Simulation summary

Crystal  Space group  Functional  Average volume per atom [Å³/atom]
ZrOSe  P4/nmm  r²SCAN  15.0